Simulation summary

compound	space group	case	method	remark	result	experiment
hexagonal Sc3V3N8	P-6, #174	-	r²SCAN	doubtful	directionally averaged hole effective mass (harmonic mean) 1.246 m0	-
orthorhombic ordered Sc0.6Al0.4N	Immm, #71	-	DFT-LDA	-	directionally averaged hole effective mass (harmonic mean) 0.413 m0	-
Mg4SSeTe2	Imm2	-	GGA-PBE	doubtful	directionally averaged hole effective mass (harmonic mean) 0.579 m0	-
monoclinic ordered WS1.25Se0.75	Pm, #6	(001) plane strained biaxially by +3%, remaining dimensions unchanged	r²SCAN+D3(BJ)	-	directionally averaged hole effective mass (harmonic mean) 0.648 m0; E(ε) − E(0) 28.23 meV per atom; mean in-plane stress (negative in compression) 7.610 GPa	-
orthorhombic ordered GeS0.5Se0.5	Pmn21, #31	-	rev-vdW-DF2	-	directionally averaged hole effective mass (harmonic mean) 0.312 m0; Voigt–Reuss–Hill shear modulus 20.07 GPa; Hill-averaged Young's modulus 48.92 GPa; νH 0.218	-
orthorhombic Si2GeO6	C222, #21	(100) plane strained biaxially by +2%, remaining dimensions unchanged	GGA-PBEsol	doubtful	directionally averaged hole effective mass (harmonic mean) 2.883 m0	-
rock-salt ZnO	Fm-3m	-	RPBE	doubtful	directionally averaged hole effective mass (harmonic mean) 0.799 m0	ZnO (wurtzite, P63mc): hole mass = 0.58 m_e
rhombohedral ordered MgS0.5Se0.5	R-3m, #166	biaxially strained by +2.4% in the (11-20) plane	PBEsol+D3(BJ)	-	directionally averaged hole effective mass (harmonic mean) 0.385 m0; E(ε) − E(0) 10.20 meV per atom; mean in-plane stress (negative in compression) 3.569 GPa	-
BiAs5Se2Te7	-	two-dimensional (2D) nanosheet, keeping the BiSb5Se2Te7 lattice	LAK	-	directionally averaged hole effective mass (harmonic mean) 1.085 m0	-
monoclinic HfGeSi2O8	Pm, #6	biaxially strained by +1.5% in the (010) plane	optB86b-vdW	-	directionally averaged hole effective mass (harmonic mean) 1.713 m0	-
triclinic Sn3SeO6	P-1, #2	biaxially strained by +0.8% in the (001) plane	rev-vdW-DF2	doubtful	directionally averaged hole effective mass (harmonic mean) 2.321 m0	-
ferroelectric orthorhombic HfO2	-	biaxially strained by +1% in the (001) plane	GGA-PBEsol	-	directionally averaged hole effective mass (harmonic mean) 1.843 m0; mean in-plane stress (negative in compression) 4.698 GPa	-
Al2B3N3P2	Cm	at 10 GPa	DFT-LDA	-	directionally averaged hole effective mass (harmonic mean) 0.450 m0	-
tetragonal Hf2ZrTiO8	P-42m, #111	biaxially strained by -1.5% in the (001) plane	DFT-LDA	doubtful	directionally averaged hole effective mass (harmonic mean) 2.381 m0; E(ε) − E(0) 7.989 meV per atom	-
Mg5ZnO6	C2/m	-	DFT-LDA	-	directionally averaged hole effective mass (harmonic mean) 1.661 m0	-
PbBi2Se4	-	two-dimensional (2D) nanosheet	SCAN	-	directionally averaged hole effective mass (harmonic mean) 0.302 m0	-
rock-salt SrSe	Fm-3m	+2.4% uniaxial strain along [001], other dimensions held	PBE+D3(BJ)	-	directionally averaged hole effective mass (harmonic mean) 0.426 m0; E(ε) − E(0) 5.298 meV per atom; stress along the uniaxial loading direction (positive for tension) 2.247 GPa	-
BaPbHf2O6	Pmm2	-	GGA-PBEsol	doubtful	directionally averaged hole effective mass (harmonic mean) 1.575 m0	-
Al2Ge4O11	P-1	+0.5% uniaxial strain along [010]	r²SCAN+D3(BJ)	-	directionally averaged hole effective mass (harmonic mean) 3.317 m0; E(ε) − E(0) 0.071 meV per atom; stress along the uniaxial loading direction (positive for tension) 0.558 GPa	-
WMoS2Te2	-	two-dimensional (2D) nanosheet	vdW-DF-cx	doubtful	directionally averaged hole effective mass (harmonic mean) 0.553 m0	-
rhombohedral Mg2CdZn5Se8	R3m, #160	biaxially strained by -2% in the (0001) plane	GGA-PBE	-	directionally averaged hole effective mass (harmonic mean) 0.430 m0; E(ε) − E(0) 6.772 meV per atom; mean in-plane stress (negative in compression) -2.113 GPa	-
trigonal MgCd2ZnTe4	P3m1, #156	-	GGA-PBE	-	directionally averaged hole effective mass (harmonic mean) 0.248 m0	-
rhombohedral Mg2Zn5STe6	R3m, #160	-	PBE+D3	-	directionally averaged hole effective mass (harmonic mean) 0.277 m0	-
CsRbPtI6	F-43m	-	GGA-PBE	doubtful	directionally averaged hole effective mass (harmonic mean) 0.966 m0	-